hexagonal ZnTe (space group P6₃mc), pressure: 6 GPa
functional: HSE06@PBE
calculated min. direct gap: 2.684 eV
expt.: ZnTe (sphalerite, F-43m) at ambient pressure: band gap = 2.2 eV